Computed values

With r²SCAN, we obtain for TaGaAl₂ in I4/mmm, #139 a shear modulus of 111 GPa and a Young's modulus of 265 GPa. Calculations on GaAlN2 in Pna21 with r²SCAN yield a shear modulus of 123 GPa and a Young's modulus of 307 GPa.